At the PBE level, AuTaO4 (No. 13) shows a volumetric mass density of 9.454 g/cc, a mean NN distance of 1.967 Å, a length of lattice vector a of 4.854 Å, a cell length b of 6.141 Å, a c-axis length of 5.225 Å and a conventional unit cell angle β of 94.60 °.

At the PBE+D3(BJ) level, ordered ZrS1.4Se0.6 (No. 156) shows a volumetric mass density of 4.505 g/cc, a mean NN distance of 2.590 Å, a length of lattice vector a of 3.663 Å, a c-axis length of 29.11 Å and a mean distance between the zirconium site and the 6 closest atoms of 2.595 Å.

According to PBE, RuCoPd2Si8 (No. 10) has a volumetric mass density of 5.492 g/cc, a mean NN distance of 2.373 Å, a length of lattice vector a of 6.964 Å, a cell length b of 3.913 Å, a c-axis length of 7.068 Å and a conventional unit cell angle β of 110.3 °.

According to PBE, GaAlNP (No. 156) has a volumetric mass density of 3.747 g/cc, a mean NN distance of 2.083 Å, a length of lattice vector a of 3.527 Å, a c-axis length of 11.66 Å and a mean distance between the phosphorus site and the 4 closest atoms of 2.292 Å.

According to r2SCAN, Ti3SnO8 (No. 12) has a volumetric mass density of 4.964 g/cc, a mean NN distance of 1.965 Å, a length of lattice vector a of 9.276 Å, a cell length b of 6.049 Å, a c-axis length of 4.654 Å and a conventional unit cell angle β of 90.04 °.

According to rev-vdW-DF2, CdSiTe2 (No. 187) has a volumetric mass density of 5.222 g/cc, a mean NN distance of 2.721 Å, a length of lattice vector a of 4.709 Å, a c-axis length of 13.11 Å and a mean distance between the Te site and its first-shell neighbors of 2.828 Å.

At the PBEsol level, Nb2GeO6 (P-3m1) shows a volumetric mass density of 6.156 g/cc, a mean NN distance of 2.043 Å, a length of lattice vector a of 3.573 Å, a c-axis length of 8.647 Å and a mean distance between the germanium site and the 8 closest atoms of 2.340 Å.

According to r2SCAN, NaLaZr2O6 (No. 38) has a volumetric mass density of 5.197 g/cc, a mean NN distance of 2.134 Å, a length of lattice vector a of 8.313 Å, a cell length b of 5.779 Å, a c-axis length of 5.858 Å and a mean distance between the zirconium site and the 6 closest atoms of 2.082 Å.

According to PBEsol, BaCa2F6 (No. 164) (P3m1 order with 33% unlike pairs) has a volumetric mass density of 3.989 g/cc, a mean NN distance of 2.357 Å, a length of lattice vector a of 4.035 Å and a c-axis length of 19.57 Å.

At the PBE level, ordered KCl0.25Br0.75 (No. 65) shows a volumetric mass density of 2.829 g/cc, a mean NN distance of 3.421 Å, a length of lattice vector a of 7.974 Å, a cell length b of 15.94 Å, a c-axis length of 3.986 Å and a mean distance between the potassium site and the 14 closest atoms of 3.681 Å.

According to PBEsol, Ca3GeSe4 (Pm-3m) has a volumetric mass density of 4.309 g/cc, a mean NN distance of 2.905 Å, a length of lattice vector a of 5.809 Å and a mean distance between the calcium site and the 6 closest atoms of 2.905 Å.

At the PBEsol level, beta-quartz GeO2 (No. 180) (remark: doubtful) shows a volumetric mass density of 3.526 g/cc, a mean NN distance of 1.736 Å, a c-axis length of 5.897 Å and a min. NN distance for Ge of 1.736 Å. In experiments on GeO2 (phase not stated), the density is 4.228 g/cm³ (298 K).

At the PBEsol level, YAlN2 (P4/mmm) shows a volumetric mass density of 5.003 g/cc, a mean NN distance of 2.277 Å, a length of lattice vector a of 3.239 Å, a c-axis length of 4.553 Å and a mean distance between the yttrium site and the 6 closest atoms of 2.286 Å.

According to PBEsol, Co3Al4 (No. 12) has a volumetric mass density of 5.441 g/cc, a mean NN distance of 2.395 Å, a length of lattice vector a of 10.40 Å, a cell length b of 2.754 Å, a c-axis length of 6.356 Å and a conventional unit cell angle β of 107.3 °.

According to PBEsol, Cr3Ge (Pm-3m) has a volumetric mass density of 7.992 g/cc, a mean NN distance of 2.561 Å, a length of lattice vector a of 3.622 Å and a mean distance between the chromium site and the 12 closest atoms of 2.561 Å. As measured, Cr3Ge (cubic, Pm-3n) has a density of 7.68 g/cm³.

At the PBE+D3(BJ) level, Cd2BiPTe6 (No. 157) shows a volumetric mass density of 6.906 g/cc, a mean NN distance of 2.800 Å, a length of lattice vector a of 7.064 Å, a c-axis length of 6.847 Å and a mean distance between the bismuth site and the 5 closest atoms of 3.098 Å.